compound	symmetry	case	theory	result
tetragonal AuInBi	P4/nmm	with the lattice vectors of AuInSb	r2SCAN	N(E) within ~0.2 eV of EF 0.363 states/eV per atom
Be	P63/mmc	+2.4% uniaxial strain along [0001]	PBEsol	N(E) within ~0.2 eV of EF 0.056 states/eV per atom; ħω_p (directional average) 5.269 eV; Drude ħω_p (ab-plane component) 5.652 eV; intraband plasma energy for polarisation parallel to the c axis 4.404 eV; (ρλ)_avg over directions 22.18 10⁻¹⁶ Ω m²; ρλ figure of merit for basal-plane transport 19.75 10⁻¹⁶ Ω m²
B2 ZrRu	Pm-3m	+1.5% (001) biaxial strain	PBEsol	N(E) within ~0.2 eV of EF 0.311 states/eV per atom; ħω_p (directional average) 4.803 eV; Drude ħω_p (ab-plane component) 4.773 eV; intraband plasma energy for polarisation parallel to the c axis 4.861 eV; (ρλ)_avg over directions 16.55 10⁻¹⁶ Ω m²; ρλ figure of merit for basal-plane transport 16.71 10⁻¹⁶ Ω m²
D022 NbAl3	I4/mmm	-	PBE+SOC	N(E) within ~0.2 eV of EF 0.131 states/eV per atom
rock-salt HfC	Fm-3m	-	PBE	N(E) within ~0.2 eV of EF 0.142 states/eV per atom; ħω_p (directional average) 3.542 eV; (ρλ)_avg over directions 27.33 10⁻¹⁶ Ω m²
trigonal SrAl2Ge2	P-3m1	with the lattice vectors of CaAl2Ge2	r2SCAN	N(E) within ~0.2 eV of EF 0.077 states/eV per atom
anti-CdI2-type Ag2F	-	ε_[1-100] = -1%, uniaxial	PBEsol	N(E) within ~0.2 eV of EF 0.122 states/eV per atom; ħω_p (directional average) 4.717 eV; (ρλ)_avg over directions 22.67 10⁻¹⁶ Ω m²; strain energy Es 0.337 meV/atom; axial stress under uniaxial loading (tensile positive) -0.724 GPa
YRu2P2	I4/mmm	-	LDA	N(E) within ~0.2 eV of EF 0.365 states/eV per atom
H-phase Ti2AlC	-	+1% (0001) biaxial strain	PBE	N(E) within ~0.2 eV of EF 0.332 states/eV per atom
trigonal Hf2NbCN2	P3m1	with the lattice vectors of Hf2ZrCN2	PBEsol	N(E) within ~0.2 eV of EF 0.306 states/eV per atom; ħω_p (directional average) 6.489 eV; Drude ħω_p (ab-plane component) 6.939 eV; intraband plasma energy for polarisation parallel to the c axis 5.478 eV; (ρλ)_avg over directions 9.184 10⁻¹⁶ Ω m²; ρλ figure of merit for basal-plane transport 7.926 10⁻¹⁶ Ω m²
cubic SrIr2	Fd-3m	-	r2SCAN	N(E) within ~0.2 eV of EF 0.948 states/eV per atom; ħω_p (directional average) 3.454 eV; (ρλ)_avg over directions 13.22 10⁻¹⁶ Ω m²
bcc Sn	-	-	revPBE	N(E) within ~0.2 eV of EF 0.571 states/eV per atom; avg. Fermi velocity vF 15.00 10⁵ m/s
NaAlSi	P4/nmm	-1% biaxial strain in the (001) plane	PBE+D3(BJ)	N(E) within ~0.2 eV of EF 0.148 states/eV per atom; strain energy Es 1.606 meV/atom; half-trace of the in-plane stress tensor (compression negative) -1.227 GPa
Ta3Mo	P4/mmm	-	r2SCAN	N(E) within ~0.2 eV of EF 1.079 states/eV per atom; avg. Fermi velocity vF 5.563 10⁵ m/s
cubic LiPtIn2	Fm-3m	-	r2SCAN	N(E) within ~0.2 eV of EF 0.221 states/eV per atom; avg. Fermi velocity vF 12.19 10⁵ m/s
face-centered cubic Pb	-	-	PBE	N(E) within ~0.2 eV of EF 0.486 states/eV per atom; avg. Fermi velocity vF 14.54 10⁵ m/s